Simulation summary

rev-vdW-DF2 predicts that MoH adsorbed on the Mo(111) surface has a shortest Mo_ads–Mo_surf distance of 2.42 angstrom, a nearest-neighbour H_ads–Mo_surf distance of 1.92 angstrom and an internal Mo-H bond length of the adsorbate of 1.89 angstrom.

rev-vdW-DF2 gives Mo/N-terminated β-Mo₂N(001) with adsorbed Mo(HF)(NH) (remark: some starts fell apart, so it may be short-lived) a shortest Mo_ads–Mo_surf distance of 2.39 angstrom, a nearest-neighbour N_ads–Mo_surf distance of 2.13 angstrom, an internal Mo-F bond length of the adsorbate of 2.22 angstrom, an internal F-H bond length of the adsorbate of 1.03 angstrom, an internal Mo-N bond length of the adsorbate of 1.93 angstrom and an internal N-H bond length of the adsorbate of 1.02 angstrom.